Simulation summary

Task: estimate the transition-state theory on HSE06-D3(BJ)//r2SCAN+rVV10 result for the reaction O-[C3H9Si]* + MoCl5 → O-MoCl4* + [C3H9Si]Cl at a full inhibitor layer of (dimethylamino)trimethylsilane (bound by SiMe3(NMe2) + H* → SiC3H9* + C2H7N; 2.3 per nm²), less one molecule per cell, on rutile SnO2(110) terminated by 4.7 terminal and 4.7 bridging OH groups per nm² (1.29 nm² cell, gas at 10 Pa) (remark: not checked against measurements; a higher saddle may lie on the way; an unconfirmed saddle; sensitive to the slab's thickness; with estimated vibrations).
Answer: log10 of the net rate per site in s⁻¹, ignoring competing reactions (250 °C) -24.7, log10 of the net rate per site in s⁻¹, ignoring competing reactions (400 °C) -17.9 and log10 of the net rate per site in s⁻¹, ignoring competing reactions (550 °C) -14.7

Q: What does rev-vdW-DF2//r2SCAN+rVV10 give for the reaction Hf(OiPr)4 → C12H27HfO4* + H* (by C-H scission, with the H going to the surface's N; Hf(OiPr)4 = tetraisopropoxohafnium) on bare c-TaN(100) (distorted) (1.54 nm² cell) (remark: not checked against measurements; a structure isn't fully relaxed; its electronic state is in doubt; the ideal slab's distortion is peculiar to this cell)?
A: The reaction energy (from the separated reactants to the adsorbed products) is -3.23 eV.

Task: estimate the r2SCAN+rVV10 result for tricarbonyl(2,3-dimethylbutadiene)ruthenium adsorbed on TiN(111) with θ(O) = 1 at the next N sites and θ(H) = 1/3 on top of the O (0.93 nm² cell) (remark: not checked against measurements).
Answer: molecular adsorption energy (negative if bound) -0.85 eV

Task: estimate the transition-state theory on rev-vdW-DF2//r2SCAN+rVV10 result for the reaction O-H* + HfCl4 → O-HfCl3* + HCl at a full inhibitor layer of benzoic acid (bound by PhCOOH + OH* → C7H5O2* + H2O; 5.0 per nm²), less one molecule per cell, on amorphous HfO2 with 6.7 OH/nm² (1.19 nm² cell, gas at 10 Pa) (remark: not checked against measurements; a higher saddle may lie on the way; a surface atom is drawn up, over an unknown barrier; an unconfirmed saddle; one patch of a glass that a learned potential made; the inhibitors move aside, over an unknown barrier; with estimated vibrations).
Answer: Arrhenius activation energy of the reaction from the adsorbed state (250 °C) 0.83 eV, log10 of the rate constant of the reaction from the adsorbed state in s⁻¹ (250 °C) 4.2 and log10 of the reaction probability per collision (250 °C) -9.5

Task: estimate the r2SCAN+rVV10 result for HfCl4 adsorbed on a full inhibitor layer of 1-octanethiol (bound by OctSH → C8H17S* + ½ H2; 5.7 per nm²) on clean Ru(0001) (1.57 nm² cell).
Answer: shortest distance from the molecule's Hf to an inhibitor's H 2.88 Å, height of the precursor's Hf above the undisturbed layer's top heavy atom 3.5 Å and net Bader charge of the adsorbed molecule -0.04 e

Task: estimate the ωB97M-V//r2SCAN+rVV10 result for the reaction O-H* + SiMe3(NMe2) → O-SiMe3* + HNMe2 (SiMe3(NMe2) = (dimethylamino)trimethylsilane) on amorphous Al2O3 with 7.2 OH/nm² (1.11 nm² cell) (remark: not checked against measurements; one patch of a glass that a learned potential made; the slab has a lower form).
Answer: reaction energy (from the separated reactants to the adsorbed products) -1.88 eV and desorption energy of the gaseous product 0.81 eV

Q: What does r2SCAN+rVV10 give for the reaction Hf(NEtMe)4 → C12H31HfN4* + H* (by C-H scission; Hf(NEtMe)4 = tetrakis(ethylmethylamido)hafnium) at a full inhibitor layer of aniline (bound by aniline → C6H6N* + ½ H2; 2.7 per nm²) on bare W(110) (1.48 nm² cell) (remark: not checked against measurements)?
A: The transition-state energy (relative to the separated reactants) is -0.09 eV, the activation barrier (from the adsorbed state) is 0.95 eV and the shift of the transition-state energy by the inhibitor (inhibited less uninhibited surface, each at its best site) is 3.32 eV.

Q: What does r2SCAN+rVV10 give for the reaction Si-H* + MoCl5 → Si-Cl* + MoHCl4 at a full inhibitor layer of (dimethylamino)trimethylsilane (bound by SiMe3(NMe2) + H* → SiC3H9* + C2H7N; 3.4 per nm²), less one molecule per cell, on Si(100)-(2×1):OH,H (one pair per dimer, OH confined to one side of the dimer row) (1.18 nm² cell) (remark: an unconfirmed saddle)?
A: The reacting Si-Cl distance at the transition state is 3.50 Å, the reacting Mo-H distance at the transition state is 2.12 Å, the reacting Si-H distance at the transition state is 1.53 Å and the reacting Mo-Cl distance at the transition state is 2.29 Å.

Task: estimate the transition-state theory on rev-vdW-DF2//r2SCAN+rVV10 result for the reaction C6H13S* → C6H13* + S* at a full inhibitor layer of hexanethiol (bound by HexSH → C6H13S* + ½ H2; 5.9 per nm²) on clean Mo(110) (1.54 nm² cell) (remark: r2SCAN+rVV10 missed its lab check on layers' densities and losses; with estimated vibrations).
Answer: Arrhenius activation energy of the forward reaction (250 °C) 0.73 eV, log10 of the rate constant of the forward reaction in s⁻¹ (250 °C) 6.5 and log10 of the forward rate per site in s⁻¹, ignoring the reverse reaction (250 °C) 6.5

Task: estimate the transition-state theory on optB88-vdW//r2SCAN+rVV10 result for the reaction HfCp(NMe2)3 → C11H22HfN3* + H* (by C-H scission; HfCp(NMe2)3 = (cyclopentadienyl)tris(dimethylamido)hafnium) at a full inhibitor layer of thiophene (bound by thiophene → C4H3S* + ½ H2; 4.7 per nm²), less one molecule per cell, on clean Cu(111) (1.48 nm² cell, gas at 10 Pa) (remark: not checked against measurements; a product has no bond to the surface, and might desorb; assumes that the H is carried off; with estimated vibrations).
Answer: log10 of the net rate per site in s⁻¹, ignoring competing reactions (150 °C) -1.9, log10 of the net rate per site in s⁻¹, ignoring competing reactions (250 °C) -2.1 and log10 of the net rate per site in s⁻¹, ignoring competing reactions (350 °C) -2.1

Q: What does r2SCAN+rVV10 give for the reaction Ru(tmm)(CO)3 → RuC7H6O3* (in which the surface's O-H bond parts; Ru(tmm)(CO)3 = tricarbonyl(trimethylenemethane)ruthenium) at a full inhibitor layer of butanethiol (bound by BuSH + OH* → C4H9S* + H2O; 5.8 per nm²) on (0001)-oriented hexagonal La2O3 with a hydroxyl-terminated surface carrying 10.0 OH sites per nm² (1.20 nm² cell) (remark: not checked against measurements; from a constrained structure, not a true saddle; the slab has a lower form; the surface has many forms, and lower ones may exist)?
A: The transition-state energy (relative to the separated reactants) is 5.21 eV, the activation barrier (from the adsorbed state) is 5.59 eV and the shift of the transition-state energy by the inhibitor (inhibited less uninhibited surface, each at its best site) is 5.40 eV.

Task: estimate the transition-state theory on rev-vdW-DF2//r2SCAN+rVV10 result for MoCl5 adsorbed on a full inhibitor layer of aniline (bound by aniline + OH* → C6H6N* + H2O; 3.8 per nm²), less one molecule per cell, on disordered RuO2/Ru(0001) with 3.8 OH nm⁻², a stand-in for ruthenium's native oxide (1.57 nm² cell, gas at 10 Pa) (remark: not checked against measurements; its electronic state is in doubt; one patch of a glass that a learned potential made; with estimated vibrations).
Answer: log10 of the equilibrium fractional coverage by the intact molecule, ignoring reactions (400 °C) -7.1

Q: What does transition-state theory on optB88-vdW//r2SCAN+rVV10 (no better than guessing on published processes) give for the initial uptake of tricarbonyl(trimethylenemethane)ruthenium with no inhibitor on clean NiAl(110) vs. a-SiO2 with 4.1 OH/nm² (precursor at 10 Pa) (remark: r2SCAN+rVV10 missed its lab check on sticking probabilities; first steps on ideal surfaces, not a film's selectivity; one patch of a glass that a learned potential made; the limits are for a further step that takes 1 s or no time; the reference surface relaxed to a lower form; the slab has a lower form; this approach missed its lab check on selectivity; uptake on NiAl(110) may be too high)?
A: The lower limit of log10 of the uptake rate on NiAl(110) over that on SiO2 (250 °C) is 3.9, the lower limit of log10 of the uptake rate on NiAl(110) over that on SiO2 (350 °C) is 1.5, the upper limit of log10 of the uptake rate on NiAl(110) over that on SiO2 (250 °C) is 6.1 and the upper limit of log10 of the uptake rate on NiAl(110) over that on SiO2 (350 °C) is 8.7.

Q: What does transition-state theory on optB88-vdW//r2SCAN+rVV10 give for the reaction C8H11O2Si* + H2O → C8H12O3Si + H* at a full inhibitor layer of trimethoxy(phenyl)silane (bound by SiPh(OMe)3 + H* → SiC8H11O2* + CH4O; 2.1 per nm²) on amorphous SiO2 with 4.1 OH/nm² (1.45 nm² cell, gas at 10 Pa) (remark: r2SCAN+rVV10 missed its lab check on layers' densities and losses; a higher saddle may lie on the way; one patch of a glass that a learned potential made; the slab has a lower form)?
A: The log10 of the net rate per site in s⁻¹, ignoring competing reactions (150 °C) is -11.0, the log10 of the net rate per site in s⁻¹, ignoring competing reactions (250 °C) is -8.9, the log10 of the net rate per site in s⁻¹, ignoring competing reactions (350 °C) is -7.4 and the log10 of the net rate per site in s⁻¹, ignoring competing reactions (450 °C) is -6.4.

Q: What does transition-state theory on rev-vdW-DF2//r2SCAN+rVV10 give for the reaction Ru(EtCp)2 → C14H17Ru* + H* (by C-H scission, and then H2O leaves to the gas; Ru(EtCp)2 = bis(ethylcyclopentadienyl)ruthenium) at a full inhibitor layer of 3-hexyne (bound by hexyne + H* → C6H11*; 2.8 per nm²), less one molecule per cell, on native oxide of Co metal (wurtzite CoO(0001) model, 5.7 bridging OH groups per nm²) (1.40 nm² cell, gas at 10 Pa) (remark: not checked against measurements; this method nearly closes the oxide's gap; with estimated vibrations)?
A: The Arrhenius activation energy of the reaction from the adsorbed state (250 °C) is 1.37 eV, the log10 of the rate constant of the reaction from the adsorbed state in s⁻¹ (250 °C) is -1.1, the log10 of the reverse rate constant in s⁻¹ (250 °C) is 9.0, the Arrhenius activation energy of desorption of the gaseous product (250 °C) is 0.84 eV, the log10 of the rate constant of desorption of the gaseous product in s⁻¹ (250 °C) is 9.0 and the log10 of the reaction probability per collision (250 °C) is -12.9.

Task: estimate the r2SCAN+rVV10 result for dicobalt hexacarbonyl tert-butylacetylene adsorbed on clean Co(0001) (1.47 nm² cell).
Answer: molecular adsorption energy (negative if bound) -4.59 eV

Q: What does transition-state theory on r2SCAN+rVV10 (no better than guessing on published processes) give for the initial uptake of (1,3-cyclohexadiene)(methylcyclopentadienyl)iridium with no inhibitor on bare Ru(0001) versus amorphous SiO2 with 4.1 OH per nm² (precursor at 10 Pa) (remark: this method missed its lab check on sticking probabilities; first steps on ideal surfaces, not a film's selectivity; one patch of a glass that a learned potential made; the limits are for a further step that takes 1 s or no time; the slab has a lower form; this approach missed its lab check on selectivity; uptake on Ru(0001) may be too high)?
A: The lower limit of log10 of the uptake rate on Ru(0001) over that on SiO2 (150 °C) is 4.3, the lower limit of log10 of the uptake rate on Ru(0001) over that on SiO2 (250 °C) is 4.7, the lower limit of log10 of the uptake rate on Ru(0001) over that on SiO2 (350 °C) is 4.9, the upper limit of log10 of the uptake rate on Ru(0001) over that on SiO2 (150 °C) is 6.3, the upper limit of log10 of the uptake rate on Ru(0001) over that on SiO2 (250 °C) is 8.7 and the upper limit of log10 of the uptake rate on Ru(0001) over that on SiO2 (350 °C) is 10.4.

Task: estimate the transition-state theory on HSE06-D3(BJ)//r2SCAN+rVV10 result for the reaction Ru(dmpd)* + H2 → RuH* + Hdmpd on hydroxylated monoclinic ZrO2(-111), with 4.5 bridging OH per nm², carrying the product of O-H* + Ru(dmpd)2 → O-Ru(dmpd)* + Hdmpd (1.33 nm² cell, gas at 10 Pa) (remark: not checked against measurements; a structure isn't fully relaxed; includes a rearrangement of the surface; the precursor's own reaction is doubtful; the product can fall back, so it assumes a further step that takes 1 s; with estimated vibrations).
Answer: log10 of the net rate per site in s⁻¹, ignoring competing reactions (150 °C) -11.7, log10 of the net rate per site in s⁻¹, ignoring competing reactions (250 °C) -11.6, log10 of the net rate per site in s⁻¹, ignoring competing reactions (350 °C) -11.5 and log10 of the net rate per site in s⁻¹, ignoring competing reactions (450 °C) -11.4

Task: estimate the transition-state theory on r2SCAN+rVV10 result for the reaction Si(nPr)(OMe)3 → C6H15O3Si* + H* (by C-H scission; Si(nPr)(OMe)3 = trimethoxy(propyl)silane) on pristine C54-TiSi2(001) (1.57 nm² cell, gas at 10 Pa) (remark: this method missed its lab check on sticking probabilities; a lower, reacted state exists; includes a rearrangement of the surface; the slab has a lower form).
Answer: Arrhenius activation energy of the reaction from the adsorbed state (250 °C) 1.12 eV, log10 of the prefactor of the reaction from the adsorbed state in s⁻¹ (250 °C) 13.2 and log10 of the rate constant of the reaction from the adsorbed state in s⁻¹ (250 °C) 2.4

Task: estimate the transition-state theory on optB88-vdW//r2SCAN+rVV10 (no better than guessing on published processes) result for the initial uptake of bis(ethylcyclopentadienyl)ruthenium with no inhibitor on Si0.5Ge0.5(100)-(2×1), with one H on each dimer atom versus methylated amorphous SiO2 (a model of SiOCH), with 2.8 Si-CH3 and 1.4 OH per nm² (precursor at 10 Pa) (remark: r2SCAN+rVV10 missed its lab check on sticking probabilities; first steps on ideal surfaces, not a film's selectivity; one patch of a glass that a learned potential made; the slab may have a lower form; this approach missed its lab check on selectivity; uptake on SiOCH may be too high).
Answer: log10 of the uptake rate on H-terminated SiGe over that on SiOCH (250 °C) 0.3 and log10 of the uptake rate on H-terminated SiGe over that on SiOCH (350 °C) -0.2

Q: What does rev-vdW-DF2//r2SCAN+rVV10 give for the reaction MoCl5 → MoCl4* + Cl* at a full inhibitor layer of butylphosphonic acid (bound by BuPO3H2 + OH* → PC4H10O3* + H2O; 3.4 per nm²), less one molecule per cell, on amorphous MoO3 surface bearing 4.1 OH groups per square nanometer, a model of the native oxide on Mo metal (1.46 nm² cell) (remark: not checked against measurements; a product has no bond to the surface, and might desorb; a surface atom is drawn up, over an unknown barrier; its electronic state is in doubt; may be too low, as electrons probably enter the slab's coarsely sampled conduction band; one patch of a glass that a learned potential made; the reference layer relaxed to a lower form)?
A: The reaction energy (from the separated reactants to the adsorbed products) is -0.55 eV.

Task: estimate the transition-state theory on rev-vdW-DF2//r2SCAN+rVV10 result for the reaction HfCl4 → HfCl3* + Cl* at a full inhibitor layer of (dimethylamino)trimethylsilane (bound by SiMe3(NMe2) + H* → SiC3H9* + C2H7N; 3.4 per nm²), less one molecule per cell, on amorphous InGaZnO4 with 6.9 OH/nm² (1.16 nm² cell, gas at 10 Pa) (remark: not checked against measurements; from a constrained structure, not a true saddle; one patch of a glass that a learned potential made; the slab has a lower form; the top may be a constrained point on the way into the layer; with estimated vibrations).
Answer: Arrhenius activation energy of the reaction from the adsorbed state (250 °C) 0.15 eV, log10 of the reverse rate constant in s⁻¹ (250 °C) 0.3 and log10 of the forward rate per site in s⁻¹, ignoring the reverse reaction (250 °C) 0.2

Q: What does transition-state theory on optB88-vdW//r2SCAN+rVV10 give for the reaction Ge-H* + MoF6 → Ge-F* + MoHF5 on H/Si0.5Ge0.5(100)-(2×1) (two H per dimer, one on each atom) (1.22 nm² cell, gas at 10 Pa) (remark: r2SCAN+rVV10 missed its lab check on sticking probabilities; a higher saddle may lie on the way; an electron probably moves on adsorption; one random arrangement of the alloy; the path was followed in a higher electronic state; with estimated vibrations)?
A: The log10 of the rate constant of the reaction from the adsorbed state in s⁻¹ (250 °C) is 1.2.